Formula & Space group & System & Theory & Calculated energy gap [eV] \\
\hline
S3 Se5 W4 & Pm & +1.6% biaxial strain in the (001) plane & HSE06@PBE & 1.2 \\
Cu1 Pd5 & P-62m & - & DFT-PBEsol & 0.0 \\